Relaxed structures from a DFT study of an extra C atom in amorphous W36Si14N50

They can include metastable forms, forms that only their symmetry keeps from distorting, and reference structures, such as a clean host or a free molecule. Many lattices were held, and may come from another functional. Learned potentials proposed many of the starting structures, and made any amorphous part.

A cell of the glass after its guest was taken out (56 N, 16 Si and 40 W atoms), relaxed in r2SCAN:
112
Lattice="10.8911 -0.09 -0.0372 -0.0895 11.0864 0.0678 -0.0329 0.0696 11.2169" pbc="T T T"
W 0.149 10.424 0.063
Si 3.898 3.633 0.168
N 9.116 10.251 0.327
N 1.228 1.09 0.406
W 1.022 4.453 0.369
W 8.158 6.438 0.52
Si 5.659 0.183 0.655
N 10.76 5.88 0.9
W 5.864 7.973 0.861
N 3.974 0.116 1.029
N 4.483 6.396 1.025
W -0.017 2.336 1.082
N 8.801 2.835 1.208
W 0.283 8.053 1.236
N 2.614 4.23 1.293
N 5.158 3.742 1.372
N 2.124 7.762 1.379
N 6.326 9.848 1.364
Si 9.559 4.611 1.526
N 6.362 1.418 1.56
W 6.082 5.503 1.809
N 9.192 7.791 1.795
W 8.165 9.603 1.876
N 0.229 9.993 2.037
Si 7.876 1.757 2.263
N 8.592 0.281 2.707
W 3.733 7.441 2.715
N 5.831 7.303 2.811
N 3.402 2.148 2.875
W 5.289 2.578 2.861
W 3.82 0.134 2.97
N 0.413 1.769 2.958
W 1.763 3.121 3.142
W 7.813 7.057 3.175
N 3.71 9.186 3.283
Si 0.415 11.095 3.377
N 7.329 2.651 3.596
Si 10.267 5.031 3.619
N 1.129 4.982 3.856
N 6.919 5.297 3.945
N 7.908 8.881 3.873
N 2.042 10.96 3.946
N 3.847 6.161 4.199
N 9.591 6.506 4.224
Si 5.697 0.087 4.636
N 4.902 3.648 4.572
N 10.202 10.459 4.559
Si 7.858 3.817 4.729
Si 5.289 5.301 4.697
N 0.916 8.176 4.698
W 8.107 10.627 4.674
W 9.784 8.416 4.769
N 9.602 4.09 4.931
W 2.032 6.402 5.029
W 2.523 9.362 5.13
N 2.349 2.607 5.232
Si 4.091 2.706 5.728
W 0.762 3.888 5.776
N 5.313 1.33 5.934
N 6.271 9.833 5.941
N 4.08 8.675 6.022
N 8.074 0.672 6.318
N 5.584 5.944 6.278
W 9.92 5.929 6.256
N 7.305 3.479 6.353
N 1.137 10.383 6.502
W 9.944 10.708 6.585
Si 6.826 1.847 6.818
N 2.963 6.054 6.805
W 5.776 7.976 6.758
W 0.639 8.353 6.779
W 1.424 1.553 6.883
Si 8.337 7.75 6.961
W 4.439 10.601 6.996
N 4.114 3.424 7.274
W 7.214 5.277 7.275
N 3.191 0.839 7.646
N 10.397 4.476 7.581
W 7.527 10.03 7.556
N 10.538 1.104 7.818
W 3.212 7.972 7.776
W 4.43 5.299 7.907
W 1.409 5.651 8.005
N 10.771 6.94 8.139
W 2.094 10.19 8.293
W 0.193 3.063 8.505
W 2.778 2.983 8.609
W 9.101 6.108 8.937
W 9.994 8.815 8.874
N 8.135 0.311 9.083
Si 6.706 1.306 9.158
W 6.726 7.38 9.193
Si 9.829 0.569 9.338
W 5.094 9.35 9.267
N 2.424 6.907 9.462
N 1.378 4.257 9.723
W 6.552 4.74 9.674
N 7.028 2.759 10.032
N 4.523 4.634 10.003
N 9.917 2.222 10.12
N 8.551 7.777 10.091
N 5.888 0.1 10.177
W 4.339 6.695 10.19
W 7.624 9.67 10.276
N 2.129 10.556 10.266
N 8.613 4.808 10.431
N 3.458 2.274 10.466
N 0.191 8.543 10.551
W 2.346 8.53 10.571
Si 8.549 3.078 10.687
N 4.24 8.741 11.006
Si 2.797 0.838 11.116

A cell of the glass after its guest was taken out (56 N, 16 Si and 40 W atoms), relaxed in r2SCAN:
112
Lattice="10.8911 -0.09 -0.0372 -0.0895 11.0864 0.0678 -0.0329 0.0696 11.2169" pbc="T T T"
Si 3.883 3.722 0.189
W 0.972 4.433 0.398
N 1.326 1.05 0.55
W 8.294 6.248 0.537
Si 5.664 0.225 0.595
W 5.897 8.028 0.81
N 10.642 5.812 0.92
N 3.997 0.136 0.989
N 4.506 6.449 0.985
W 0.012 2.271 1.099
N 8.812 2.77 1.236
N 6.444 9.91 1.17
N 2.578 4.283 1.313
N 5.143 3.787 1.392
W 0.276 7.972 1.354
N 6.335 1.434 1.563
W 8.426 9.589 1.637
Si 9.552 4.466 1.655
W 6.122 5.543 1.762
N 9.193 7.698 1.831
N 1.972 7.598 1.862
N 0.018 9.987 2.041
Si 7.856 1.725 2.262
N 8.636 0.26 2.582
W 3.776 7.515 2.669
N 5.913 7.325 2.76
W 3.807 0.174 2.917
N 3.376 2.188 2.884
W 5.269 2.59 2.857
N 0.388 1.799 3.012
W 1.749 3.165 3.155
W 7.844 7.096 3.211
Si 0.465 0.027 3.282
N 3.809 9.266 3.316
N 7.345 2.6 3.625
Si 10.344 5.073 3.698
N 7.89 8.951 3.783
N 2.013 10.933 3.848
N 6.947 5.298 3.925
N 1.19 4.984 4.021
N 3.882 6.127 4.016
N 9.694 6.574 4.249
Si 5.628 0.075 4.627
N 4.903 3.676 4.551
Si 5.296 5.327 4.645
N 10.169 10.503 4.553
W 8.073 10.675 4.552
Si 7.848 3.825 4.708
N 0.891 8.337 4.829
W 9.724 8.471 4.815
N 9.579 4.149 4.995
W 2.29 6.765 5.125
W 2.538 9.444 5.138
N 2.337 2.674 5.259
Si 4.069 2.767 5.712
W 0.668 3.869 5.839
N 3.851 8.055 5.762
N 5.28 1.385 5.894
N 6.07 9.814 5.983
N 5.532 5.932 6.24
N 8.002 0.645 6.252
N 7.275 3.504 6.338
W 10.115 5.992 6.317
N 1.107 10.508 6.494
W 9.896 10.784 6.523
Si 6.797 1.862 6.769
W 5.643 7.96 6.772
W 1.382 1.598 6.88
N 2.912 5.955 6.857
W 0.475 8.509 6.909
Si 8.243 7.685 6.99
W 4.375 10.759 7.015
N 4.111 3.454 7.281
W 7.112 5.247 7.321
W 7.434 10.001 7.483
N 10.39 4.455 7.63
W 3.169 7.927 7.73
N 3.199 1.02 7.757
N 10.508 1.089 7.84
W 4.451 5.311 7.923
W 1.371 5.625 8.077
N 10.738 7.004 8.148
W 2.177 10.284 8.201
W 0.171 3.015 8.567
W 2.784 3.012 8.623
W 9.138 5.799 8.827
N 8.106 0.291 9.042
Si 6.679 1.334 9.088
W 9.921 8.742 9.191
W 5.048 9.33 9.191
Si 9.838 0.448 9.334
N 2.477 6.897 9.39
W 7.003 7.533 9.362
W 6.591 4.792 9.739
N 1.382 4.264 9.755
N 6.994 2.73 10.037
N 4.532 4.702 10.021
N 5.753 0.17 10.069
N 8.893 7.312 10.096
N 2.141 10.74 10.133
N 9.916 2.07 10.189
W 4.4 6.767 10.165
W 2.327 8.691 10.333
N 8.628 4.652 10.409
N 3.464 2.362 10.483
W 7.396 9.943 10.47
Si 8.528 2.957 10.71
N 0.391 8.319 10.657
N 4.17 8.769 10.994
Si 2.845 0.911 11.104
N 9.274 9.881 11.112
W 0.367 10.4 11.257

A cell of the glass after its guest was taken out (56 N, 16 Si and 40 W atoms), relaxed in r2SCAN:
112
Lattice="10.8911 -0.09 -0.0372 -0.0895 11.0864 0.0678 -0.0329 0.0696 11.2169" pbc="T T T"
W 0.507 10.18 0.069
Si 3.876 3.722 0.169
W 0.925 4.409 0.38
N 1.302 0.963 0.544
W 8.298 6.234 0.513
Si 5.661 0.229 0.62
W 5.948 8.072 0.842
N 10.58 5.752 0.908
N 4.006 0.107 1.032
N 4.508 6.503 0.989
W -0.003 2.216 1.068
N 8.8 2.736 1.206
N 6.5 9.95 1.183
N 2.55 4.289 1.286
N 5.119 3.829 1.381
W 0.295 7.905 1.41
N 6.291 1.454 1.591
W 8.479 9.61 1.648
Si 9.503 4.416 1.655
W 6.114 5.577 1.787
N 9.184 7.675 1.795
N 1.897 7.442 2.139
N -0.025 9.92 2.066
Si 7.822 1.733 2.278
N 8.647 0.294 2.627
W 3.79 7.525 2.714
N 3.337 2.204 2.794
N 5.892 7.379 2.772
W 5.236 2.658 2.855
W 3.791 0.203 2.957
N 0.354 1.78 2.993
W 1.719 3.157 2.979
W 7.831 7.12 3.216
N 3.773 9.27 3.287
Si 0.329 11.092 3.338
N 7.255 2.666 3.594
Si 10.231 4.92 3.744
N 7.901 8.953 3.781
N 1.975 10.946 3.819
N 1.107 4.828 4.004
N 6.803 5.37 3.964
N 3.8 6.299 4.204
N 9.646 6.526 4.186
Si 5.67 0.144 4.586
N 4.807 3.726 4.572
N 10.149 10.482 4.572
W 8.078 10.669 4.606
Si 7.699 3.882 4.712
Si 5.183 5.388 4.75
N 0.841 8.344 4.76
W 9.693 8.417 4.832
W 1.909 6.625 4.924
N 9.368 4.157 4.995
W 2.535 9.428 5.078
N 2.332 2.589 5.31
Si 4.083 2.753 5.763
N 5.289 1.362 5.91
N 6.28 9.85 5.925
N 4.116 8.71 5.971
W 1.133 4.242 6.129
W 9.954 5.908 6.235
N 8.051 0.716 6.259
N 7.135 3.546 6.352
N 5.396 5.968 6.384
N 1.116 10.445 6.506
N 2.607 5.566 6.566
W 9.924 10.733 6.55
W 1.502 1.547 6.827
Si 6.787 1.88 6.789
W 5.764 8.027 6.845
W 0.641 8.415 6.843
W 4.437 10.634 6.939
Si 8.282 7.688 6.989
N 4.162 3.441 7.334
W 7.056 5.287 7.344
W 7.533 10.04 7.491
N 10.447 4.462 7.6
W 3.123 8.008 7.587
N 3.171 0.942 7.707
N 10.527 1.134 7.738
W 4.136 5.369 7.961
N 10.728 7.061 8.142
W 1.324 5.715 8.171
W 2.16 10.214 8.272
W 0.193 2.972 8.528
W 2.781 3.004 8.654
W 9.168 5.841 8.83
N 8.088 0.331 9.009
Si 6.66 1.361 9.092
W 5.134 9.388 9.143
Si 9.82 0.399 9.22
N 2.824 6.723 9.183
W 10.03 8.825 9.214
W 7.111 7.592 9.389
W 6.593 4.825 9.697
N 1.375 4.281 9.755
N 6.985 2.747 10.028
N 4.519 4.685 10.002
N 5.783 0.187 10.095
N 8.981 7.354 10.112
N 9.927 1.993 10.154
W 4.6 6.766 10.191
W 2.412 8.588 10.236
N 2.241 10.644 10.22
N 8.644 4.636 10.366
N 3.436 2.339 10.525
W 7.457 10.006 10.505
Si 8.534 2.929 10.671
N 0.547 8.168 10.682
N 4.262 8.774 10.92
N 9.349 9.99 11.111
Si 2.852 0.878 11.154

A cell of the glass after its guest was taken out (56 N, 16 Si and 40 W atoms), relaxed in r2SCAN:
112
Lattice="10.8911 -0.09 -0.0372 -0.0895 11.0864 0.0678 -0.0329 0.0696 11.2169" pbc="T T T"
Si 2.917 0.803 0.033
W 0.509 10.186 0.132
Si 3.917 3.744 0.203
W 0.957 4.358 0.267
W 8.284 6.265 0.517
N 1.333 0.964 0.626
Si 5.705 0.232 0.683
N 10.644 5.736 0.833
W 5.985 8.059 0.831
N 4.584 6.466 0.947
N 4.056 0.113 1.115
W 0.026 2.236 1.092
N 8.853 2.799 1.192
N 2.553 4.302 1.223
N 6.53 9.934 1.224
N 5.165 3.834 1.406
W 0.311 7.888 1.392
N 6.371 1.481 1.596
Si 9.571 4.48 1.646
W 8.513 9.622 1.669
W 6.165 5.574 1.822
N 9.208 7.662 1.816
N 1.982 7.49 1.969
N 0.042 9.922 2.13
Si 7.899 1.794 2.263
N 8.717 0.341 2.585
W 3.831 7.515 2.63
N 3.382 2.236 2.782
N 5.932 7.394 2.776
W 5.291 2.626 2.871
W 3.784 0.195 3.035
N 0.4 1.833 3.023
W 1.782 3.212 3.048
Si 0.485 0.049 3.313
W 7.864 7.211 3.25
N 3.706 9.245 3.357
N 7.383 2.682 3.619
Si 10.319 5.118 3.712
N 7.927 9.04 3.84
N 1.169 4.973 3.977
N 6.899 5.391 4
N 3.862 6.167 4.005
N 2.003 11.069 4.036
N 9.645 6.651 4.279
N 4.905 3.7 4.571
N 10.227 10.545 4.619
W 8.159 10.814 4.554
Si 5.647 0.04 4.678
Si 7.833 3.895 4.742
Si 5.244 5.363 4.721
N 0.878 8.336 4.902
N 9.554 4.224 4.99
W 9.69 8.561 4.954
W 2.154 6.673 5.096
N 2.398 2.65 5.224
W 2.551 9.426 5.2
Si 4.111 2.785 5.756
N 3.725 7.906 5.804
N 5.258 1.367 5.919
W 0.683 3.969 5.993
N 5.949 9.759 6.022
N 7.935 0.707 6.285
N 10.776 1.993 6.265
W 9.931 5.98 6.314
N 7.219 3.545 6.352
N 5.34 5.869 6.401
W 9.971 0.077 6.465
W 1.709 1.221 6.467
N 2.459 5.302 6.494
N 1.003 10.426 6.68
Si 6.734 1.909 6.8
Si 8.15 7.689 6.949
W 5.56 7.938 6.862
W 0.585 8.452 6.973
W 4.368 10.755 7.13
W 7.062 5.308 7.314
N 4.167 3.377 7.371
W 7.414 10.004 7.457
N 10.323 4.394 7.731
W 3.081 8.022 7.703
N 3.166 1.064 7.869
W 4.014 5.295 7.948
W 1.206 5.552 8.042
N 10.667 6.991 8.151
W 0.255 2.538 8.315
W 2.15 10.328 8.394
W 2.801 2.911 8.741
W 9.115 5.814 8.858
N 8.051 0.306 8.997
Si 9.809 0.435 9.117
Si 6.635 1.353 9.107
N 2.655 6.656 9.171
W 5.095 9.378 9.231
W 9.988 8.824 9.278
W 7.088 7.589 9.366
N 1.247 4.067 9.613
W 6.554 4.846 9.702
N 6.99 2.755 10.016
N 4.474 4.677 9.98
N 9.926 1.977 10.14
W 4.513 6.789 10.128
N 8.958 7.356 10.128
N 5.788 0.19 10.158
W 2.388 8.575 10.323
N 2.264 10.627 10.343
N 8.595 4.654 10.388
W 7.467 10.014 10.503
N 3.482 2.324 10.579
Si 8.553 2.936 10.644
N 0.488 8.2 10.669
N 4.251 8.758 10.997
N 9.35 9.958 11.125

A cell of the glass after its guest was taken out (56 N, 16 Si and 40 W atoms), relaxed in r2SCAN:
112
Lattice="10.8911 -0.09 -0.0372 -0.0895 11.0864 0.0678 -0.0329 0.0696 11.2169" pbc="T T T"
Si 3.923 3.646 0.173
N 9.076 0.074 0.321
W 0.941 4.453 0.287
N 1.167 0.972 0.377
W 8.215 6.4 0.531
Si 5.718 0.123 0.666
N 10.673 5.854 0.747
W 10.815 2.161 0.909
W 5.941 8.024 0.891
N 4.534 6.406 1.035
N 4.024 0.063 1.067
N 8.768 2.856 1.174
N 2.588 4.282 1.182
W 0.173 8.045 1.214
N 6.661 9.87 1.168
N 5.157 3.765 1.394
N 2.059 7.83 1.462
N 6.322 1.384 1.6
Si 9.537 4.548 1.559
W 8.665 9.673 1.743
W 6.137 5.528 1.795
N 9.252 7.654 1.912
N -0.063 9.998 2.13
Si 7.859 1.751 2.247
W 3.753 7.551 2.642
W 1.694 3.18 2.71
N 8.649 0.361 2.813
N 3.3 2.166 2.795
N 5.91 7.329 2.796
N 0.364 1.777 2.881
W 5.241 2.571 2.862
W 3.79 0.166 3
Si 0.453 0.057 3.314
W 7.859 7.065 3.273
N 3.799 9.252 3.323
N 7.224 2.627 3.573
Si 10.235 4.887 3.703
N 7.931 8.934 3.797
N 1.071 4.659 3.891
N 6.858 5.28 3.882
N 1.994 10.943 3.924
N 3.91 6.12 3.973
N 9.693 6.468 4.238
N 4.852 3.63 4.577
Si 5.259 5.287 4.648
N 10.206 10.499 4.625
W 8.124 10.633 4.625
Si 5.613 0.018 4.705
Si 7.711 3.807 4.706
W 9.825 8.411 4.743
N 0.944 8.277 4.843
N 9.366 4.096 4.934
W 2.394 6.809 5.06
W 2.544 9.503 5.28
N 2.509 2.424 5.492
Si 4.22 2.692 5.841
W 1.536 4.191 5.823
N 3.787 7.974 5.876
N 5.301 1.297 5.976
N 5.987 9.78 6.067
W 9.716 5.823 6.243
N 5.563 5.898 6.237
N 7.96 0.6 6.28
N 7.159 3.49 6.336
N 2.914 5.365 6.488
N 1.088 10.408 6.617
W 9.862 10.655 6.617
Si 6.798 1.864 6.821
W 5.649 7.887 6.771
W 1.556 1.46 6.907
Si 8.337 7.852 6.939
W 0.585 8.301 6.898
N 0.092 4.609 7.098
W 4.314 10.713 7.118
W 7.237 5.354 7.26
N 4.288 3.316 7.447
W 7.391 10.022 7.533
N 10.416 1.218 7.593
W 4.441 5.307 7.936
W 3.192 7.942 7.854
N 3.154 0.932 7.956
W 1.621 5.651 8.124
N 10.738 6.836 8.158
W 0.242 3.108 8.301
W 2.094 10.129 8.399
W 2.848 2.97 8.695
W 9.92 8.8 8.905
N 8.109 0.311 8.997
W 9.016 6.18 8.979
Si 6.69 1.31 9.13
Si 9.807 0.609 9.213
W 6.699 7.462 9.224
W 5.048 9.363 9.301
N 2.443 6.949 9.569
N 1.329 4.224 9.666
W 6.549 4.731 9.682
N 9.938 2.279 9.955
N 7.019 2.76 10.006
N 4.531 4.648 10.023
N 5.888 0.105 10.164
N 8.477 7.856 10.154
W 4.352 6.713 10.251
N 2.203 10.511 10.321
N 8.593 4.807 10.4
N 0.205 8.535 10.53
W 7.745 9.862 10.464
N 3.436 2.26 10.568
Si 8.559 3.069 10.629
W 2.375 8.557 10.701
N 4.297 8.762 11.084
Si 2.794 0.789 11.191
W 10.729 10.35 11.199

A cell of the glass after its guest was taken out (56 N, 16 Si and 40 W atoms), relaxed in r2SCAN:
112
Lattice="10.8911 -0.09 -0.0372 -0.0895 11.0864 0.0678 -0.0329 0.0696 11.2169" pbc="T T T"
Si 2.936 0.836 0.003
W 0.884 4.377 0.124
W 0.506 10.245 0.111
Si 3.91 3.741 0.16
N 1.319 1.041 0.494
W 8.262 6.315 0.529
Si 5.637 0.23 0.714
N 10.603 5.776 0.812
W 10.827 2.15 0.864
W 5.936 8.079 0.876
N 4.515 6.504 0.992
N 2.491 4.333 1.06
N 3.991 0.134 1.152
N 6.502 9.951 1.244
N 8.758 2.848 1.28
N 5.126 3.861 1.397
W 0.295 7.885 1.383
N 6.309 1.48 1.621
Si 9.558 4.491 1.621
W 8.475 9.603 1.676
W 6.101 5.591 1.805
N 9.194 7.674 1.863
N 1.964 7.519 1.954
N 0.103 9.961 2.105
Si 7.837 1.763 2.321
N 8.655 0.291 2.625
N 3.283 2.309 2.656
W 3.81 7.59 2.672
N 0.284 1.852 2.815
W 1.649 3.304 2.839
N 5.912 7.394 2.815
W 5.192 2.631 2.87
W 3.717 0.297 3.117
Si 0.404 0.123 3.284
W 7.844 7.089 3.271
N 3.642 9.322 3.358
N 7.247 2.611 3.666
Si 10.236 4.995 3.732
N 1.099 5.061 3.805
N 7.942 8.928 3.839
N 6.823 5.315 3.968
N 3.86 6.174 4.023
N 1.981 0.136 4.075
N 9.669 6.552 4.268
Si 5.679 0.066 4.637
N 4.805 3.624 4.618
N 10.186 10.527 4.597
W 8.124 10.645 4.593
N 1.826 2.648 4.691
Si 7.761 3.843 4.724
Si 5.193 5.292 4.717
W 9.809 8.432 4.849
N 0.986 8.314 4.879
N 9.421 4.141 4.958
W 2.188 6.708 5.068
W 2.653 9.656 5.332
W 1.403 4.205 5.774
N 3.73 7.953 5.829
W 2.18 1.286 5.929
Si 4.291 2.564 5.871
N 5.512 1.29 5.974
N 6.057 9.737 6.024
N 8.078 0.587 6.301
W 9.986 5.864 6.335
N 7.24 3.507 6.388
N 5.401 5.853 6.367
N 2.694 5.412 6.581
N 1.103 10.502 6.61
W 9.895 10.745 6.588
Si 6.931 1.836 6.84
W 5.587 7.892 6.83
Si 8.19 7.615 6.936
W 0.609 8.48 6.921
W 4.415 10.728 7.018
W 7.081 5.263 7.322
N 4.363 3.398 7.407
W 7.437 9.935 7.496
N 10.375 1.215 7.709
W 3.13 8.018 7.75
N 3.236 1.033 7.834
W 0.432 2.972 7.9
N 10.307 4.609 7.97
W 4.156 5.331 7.983
W 1.256 5.635 8.124
N 10.683 7.081 8.137
W 2.17 10.317 8.324
W 2.938 2.857 8.621
N 8.061 0.259 9.021
W 9.11 5.889 8.959
Si 6.641 1.324 9.126
Si 9.773 0.563 9.212
N 2.638 6.74 9.266
W 7.028 7.618 9.341
W 10.028 8.895 9.262
W 5.083 9.366 9.261
N 1.315 3.964 9.507
W 6.576 4.841 9.718
N 6.926 2.76 10.02
N 4.524 4.717 10.002
N 8.921 7.472 10.147
N 5.77 0.175 10.179
W 4.508 6.801 10.186
N 9.733 1.903 10.324
N 2.271 10.675 10.28
N 8.568 4.662 10.441
W 2.378 8.638 10.352
N 3.53 2.33 10.532
W 7.44 10.003 10.541
Si 8.439 2.944 10.744
N 0.48 8.248 10.679
N 4.228 8.789 11.028
N 9.34 9.966 11.165

A cell of the glass with one added C atom (1 C, 56 N, 16 Si and 40 W atoms), relaxed in r2SCAN:
113
Lattice="10.8911 -0.09 -0.0372 -0.0895 11.0864 0.0678 -0.0329 0.0696 11.2169" pbc="T T T"
W 0.524 10.15 0.117
Si 3.923 3.685 0.165
W 0.967 4.398 0.373
N 1.313 0.973 0.524
Si 5.689 0.196 0.614
W 8.297 6.232 0.568
W 6.005 8.012 0.838
N 10.648 5.746 0.916
N 4.593 6.423 0.951
N 4.046 0.089 1.051
W 0.031 2.217 1.102
N 8.83 2.724 1.181
N 6.512 9.902 1.165
N 2.598 4.267 1.256
N 5.163 3.767 1.389
W 0.33 7.872 1.393
N 6.338 1.423 1.557
Si 9.553 4.416 1.637
W 8.459 9.562 1.644
W 6.152 5.505 1.796
N 2.034 7.493 1.86
N 9.212 7.67 1.853
N 0.135 9.9 2.093
Si 7.86 1.712 2.234
N 8.684 0.264 2.547
W 3.863 7.51 2.628
N 3.361 2.164 2.779
N 5.933 7.314 2.776
W 5.268 2.567 2.86
W 3.811 0.147 2.973
N 0.409 1.771 3.002
W 1.778 3.154 2.998
W 7.848 7.073 3.259
N 3.799 9.222 3.339
Si 0.424 11.091 3.354
N 7.31 2.565 3.602
Si 10.316 4.914 3.701
N 7.893 8.94 3.794
N 1.182 4.903 3.943
N 6.857 5.275 3.944
N 2.038 10.97 3.932
N 3.899 6.143 4.004
N 9.679 6.487 4.167
N 10.188 10.479 4.52
W 8.105 10.674 4.49
N 4.839 3.635 4.573
Si 7.783 3.793 4.698
Si 5.236 5.286 4.711
W 9.777 8.425 4.735
Si 5.517 11.066 4.738
N 0.932 8.275 4.789
N 9.461 4.077 4.924
W 2.252 6.714 5.055
W 2.576 9.476 5.22
N 2.32 2.568 5.292
Si 4.063 2.7 5.759
N 3.756 7.925 5.819
N 5.22 1.3 5.92
W 1.097 4.277 6.007
N 5.921 9.719 6.004
W 9.777 5.924 6.146
N 7.907 0.583 6.209
N 7.186 3.468 6.324
N 5.399 5.831 6.374
W 9.789 10.74 6.448
N 2.669 5.393 6.535
N 1.01 10.484 6.573
W 1.424 1.562 6.805
Si 6.736 1.823 6.756
W 0.568 8.447 6.835
Si 8.208 7.7 6.948
W 5.564 7.892 6.861
W 4.275 10.704 7.086
W 7.116 5.26 7.256
N 4.144 3.344 7.359
W 7.337 9.936 7.438
N 10.312 1.334 7.483
N 10.399 4.5 7.452
W 3.073 8.007 7.723
N 3.07 0.96 7.787
W 4.129 5.277 7.972
C 10.608 7.037 8.024
W 1.302 5.694 8.084
W 0.139 3.092 8.433
W 1.979 10.213 8.392
W 2.731 2.935 8.641
W 9.155 5.876 8.868
N 8.115 0.273 8.952
Si 9.763 0.726 9.046
Si 6.675 1.322 9.067
N 2.708 6.704 9.24
W 10.041 8.698 9.223
W 5.087 9.349 9.2
N -0.055 10.678 9.319
W 7.084 7.552 9.374
N 1.28 4.251 9.722
W 6.605 4.811 9.664
N 7.016 2.723 9.982
N 4.555 4.664 9.989
N 5.811 0.156 10.091
N 9.931 2.109 10.078
W 4.574 6.743 10.15
N 8.932 7.358 10.175
N 2.316 10.557 10.341
N 8.624 4.66 10.405
W 2.436 8.526 10.384
N 3.46 2.308 10.514
W 7.494 9.979 10.472
N 0.488 8.161 10.648
Si 8.534 2.964 10.665
N 4.304 8.724 11.007
Si 2.88 0.86 11.185
N 9.346 10.002 11.191

A cell of the glass after its guest was taken out (56 N, 16 Si and 40 W atoms), relaxed in r2SCAN:
112
Lattice="10.8911 -0.09 -0.0372 -0.0895 11.0864 0.0678 -0.0329 0.0696 11.2169" pbc="T T T"
Si 3.976 3.694 0.12
W 0.549 10.185 0.135
W 0.946 4.433 0.335
N 1.345 1.028 0.469
W 8.35 6.241 0.534
Si 5.671 0.193 0.635
W 6.029 8.012 0.839
N 10.625 5.771 0.926
N 4.617 6.423 0.933
W 0.011 2.221 1.01
N 4.03 0.086 1.086
N 8.8 2.728 1.119
N 2.614 4.224 1.193
N 6.508 9.908 1.176
N 5.164 3.774 1.396
W 0.334 7.892 1.397
N 6.313 1.435 1.551
Si 9.533 4.394 1.601
W 8.444 9.579 1.669
W 6.178 5.506 1.779
N 2.038 7.47 1.847
N 9.217 7.706 1.853
N 0.175 9.914 2.107
Si 7.839 1.725 2.211
N 8.656 0.281 2.588
W 3.857 7.491 2.628
N 3.348 2.11 2.831
W 1.76 3.16 2.818
N 5.942 7.301 2.764
N 0.402 1.753 2.928
W 5.239 2.58 2.857
W 3.764 0.088 3.013
W 7.864 7.058 3.258
N 3.762 9.191 3.355
Si 0.392 11.098 3.378
N 7.255 2.564 3.584
Si 10.3 4.819 3.668
N 7.878 8.926 3.81
N 1.145 4.725 3.922
N 6.839 5.266 3.933
N 3.896 6.15 4.024
N 1.989 10.941 4.019
N 9.728 6.432 4.088
N 10.15 10.437 4.542
W 8.071 10.652 4.508
N 4.809 3.637 4.577
Si 5.576 -0.012 4.684
Si 7.721 3.775 4.702
Si 5.232 5.289 4.718
W 9.77 8.358 4.735
N 9.409 3.997 4.88
N 0.891 8.206 4.959
W 2.297 6.73 5.13
W 2.481 9.467 5.335
N 2.312 2.516 5.37
Si 4.051 2.694 5.771
N 5.182 1.294 5.94
N 3.751 7.942 5.884
W 1.135 4.285 5.987
W 9.648 5.812 6.03
N 5.905 9.732 6.048
N 7.866 0.585 6.206
N 7.129 3.49 6.326
N 5.412 5.848 6.372
N 2.695 5.343 6.537
W 9.746 10.672 6.485
N 0.923 10.36 6.64
W 1.42 1.485 6.78
Si 6.708 1.851 6.765
W 5.584 7.898 6.902
Si 8.54 7.898 7.031
W 0.434 8.232 7.02
W 4.208 10.683 7.086
W 7.162 5.367 7.237
N 10.286 1.314 7.442
N 4.117 3.33 7.377
N 10.523 4.569 7.374
W 7.294 9.983 7.477
N 3.025 0.936 7.83
W 3.065 7.961 7.792
W 4.16 5.256 7.989
W 1.325 5.815 8.076
W 0.138 3.09 8.357
W 1.934 10.157 8.422
W 2.706 2.897 8.638
W 9.416 6.003 8.66
N 8.102 0.315 8.971
Si 9.755 0.749 9.036
Si 6.664 1.367 9.082
W 10.016 8.742 9.231
W 5.08 9.383 9.206
N 2.72 6.647 9.33
W 7.155 7.603 9.39
N -0.052 10.718 9.352
W 6.681 4.904 9.615
N 1.212 4.206 9.702
N 7.038 2.795 9.93
N 9.947 2.151 10.031
N 4.645 4.683 9.982
N 5.81 0.182 10.109
W 4.632 6.769 10.125
N 9.006 7.329 10.118
N 8.702 4.755 10.271
N 2.357 10.557 10.345
W 2.444 8.528 10.43
N 3.511 2.311 10.489
W 7.508 10.017 10.5
Si 8.559 3.054 10.587
N 0.477 8.205 10.659
N 4.332 8.727 11.017
Si 2.916 0.869 11.173
N 9.349 10.068 11.245
